First-principles data

Within PET-MAD-S 1.6+D3(BJ) (machine-learned potential), SrCaIn₂Al₂Te₄Se₄ (P2) is found to have a transverse speed of sound in a polycrystal of 1.843 km/s and an elastic Debye temperature of 195.3 K.
Hf₄Zr₃TiO₄ (Cm) was studied in MACE-MPA-0 (machine-learned potential), where its transverse speed of sound in a polycrystal equals 2.605 km/s and its elastic Debye temperature equals 349.7 K.
Within EAM (force field), MgNiPd₃Ag₄ (Imm2) is found to have a transverse speed of sound in a polycrystal of 1.905 km/s and an elastic Debye temperature of 252.6 K.
Within PET-OMat-S (machine-learned potential), Hf₂Zr₃TiIn₂ (Fmmm) is found to have a transverse speed of sound in a polycrystal of 2.301 km/s and an elastic Debye temperature of 274.6 K.
Within DFT (PBEsol), Ag₂Al₂STe₃ (C2) is found to have a transverse speed of sound in a polycrystal of 1.862 km/s and an elastic Debye temperature of 206.9 K.
CuBiO₃ (P2₁/c) was studied in DFT (PBEsol), where its transverse speed of sound in a polycrystal equals 1.949 km/s and its elastic Debye temperature equals 269.7 K.
Ba3Sc2Bi4 (C2/m) was studied in r2SCAN meta-GGA, where its transverse speed of sound in a polycrystal equals 1.452 km/s and its elastic Debye temperature equals 141.0 K.
Zr₆AlGa₂N₃ (C2/m) was studied in HSE06 hybrid DFT, where its transverse speed of sound in a polycrystal equals 3.731 km/s and its elastic Debye temperature equals 488.9 K.